Computed values

Formula; Symmetry; Functional; Result
PrAgAs2; Pnma; r²SCAN; ρλ along the worst axis 578 ×10⁻¹⁶ Ω m²
Co2Pd3; R-3m; r²SCAN; "ρλ along the worst axis 13.3 ×10⁻¹⁶ Ω m²; transport spin polarization Pt 22 %"